aqueous [Ga(NH3)5(H2O)]³⁺, octahedral, singlet by B3LYP-D4/C-PCM with 12 explicit outer waters => mean gallium–ammonia bond length 2.084 angstrom, average Ga–OH₂ bond length 2.106 angstrom, number of hydrogen bonds accepted from the solute by outer-shell water molecules 11, number of HOH···solute hydrogen bonds from the outer waters 0.00
aqueous [Ga(NH3)6]³⁺, octahedral, singlet by B3LYP-D4/C-PCM with 12 explicit outer waters => mean gallium–ammonia bond length 2.102 angstrom, number of hydrogen bonds accepted from the solute by outer-shell water molecules 10, number of HOH···solute hydrogen bonds from the outer waters 0.00